Calculated properties

According to harmonic transition-state theory on optB88-vdW//rev-vdW-DF2, the dissociation of adsorbed CH2C(CH2)CH2O into adsorbed CH2C(CH)CH2O and H on Ru(10-15) (remark: the same calculation in rev-vdW-DF2 missed its lab check on barriers) has a log10 of the forward rate constant in s⁻¹ (200 °C) of 6.4, a log10 of the forward rate constant in s⁻¹ (300 °C) of 7.5, a log10 of the forward rate constant in s⁻¹ (400 °C) of 8.4 and a log10 of the backward rate constant in s⁻¹ (300 °C, per site at unit coverages) of 6.7.

At the harmonic transition-state theory on r2SCAN+rVV10//rev-vdW-DF2 level, the dissociation of adsorbed CH3OH into adsorbed CH2OH and H on Mo(110) (remark: the same calculation in rev-vdW-DF2 missed its lab check on barriers) shows a log10 of the forward rate constant in s⁻¹ (200 °C) of 6.0, a log10 of the forward rate constant in s⁻¹ (300 °C) of 7.0, a log10 of the forward rate constant in s⁻¹ (400 °C) of 7.7, a log10 of the backward rate constant in s⁻¹ (300 °C, per site at unit coverages) of 0.9 and a log10 of the reaction probability per collision from the gas (300 °C) of -1.0.